Simulation summary

Formula; System; Functional; Remark; Nuclear quadrupole coupling constant C_Q of ⁶⁷Zn [MHz]
a-InGaZnO4 model prepared by cooling at 270 K/ps; "Zn atom (bonded to 4 O; 3.77 Å from the defect) at interstitial H (charge -1; as a hydroxyl; nearest metals Ga at 2.4 Å, In at 2.6 Å, In at 2.6 Å, Zn at 3.0 Å and Ga at 3.2 Å)"; HSE06 on r²SCAN geometries; "such values missed their lab check; a learned potential made the glass; it may ionize in a larger cell; metals trap two of the electrons, and in HSE06 such forms are almost never as stable as charge +1; includes a lasting rearrangement of the glass"; 18.7